{"formula": "BaPtSb", "sg": "P-6m2", "xc": "r²SCAN+rVV10", "elongation ratio of the Wulff shape": 1, "flatness of the Wulff construction": 1, "average surface energy of the equilibrium crystal shape [J/m²]": 0.84, "energy of formation for a particle 5 nanometres in size [eV/atom]": -0.877, "Wulff shape sphericity Ψ": 0.95}
{"formula": "MnNi3Ga", "sg": "Immm", "xc": "r2SCAN", "largest atomic magnetic moment [Bohr magnetons]": 3.54, "saturation magnetic polarisation J_s [T]": 0.96, "modulus of the electron spin polarization P(E_F) [%]": 3, "energy by which FM order is favored over the best competing order [meV per magnetic atom]": 63}